Simulation summary

- perovskite modification of SrZrO3, (001) film at -2% biaxial strain, space group P21/m, pseudocubic axes a ≤ b, single domain at 0 K and fixed strain: DFT (PBEsol) (remark: not checked against measurements) smallest principal component of the static permittivity tensor 27.5, intermediate principal value of the static permittivity tensor 31.7, static relative permittivity εr (maximum principal value) 47.3
- rutile TiO2 with 4 Ti replaced by Ga and 2 oxygen vacancies in a supercell of 8 formula units, lowest arrangement found, stress-free, space group P1, the ideal rutile cell's axes a ≤ b, single domain at 0 K and fixed strain: DFT (PBEsol) (remark: the same calculation in r2SCAN+rVV10 missed its lab check; the rutile cell is probably only metastable; undoped rutile TiO2 comes out much too soft) smallest principal component of the static permittivity tensor 21.9, intermediate principal value of the static permittivity tensor 26.7, static relative permittivity εr (maximum principal value) 38.6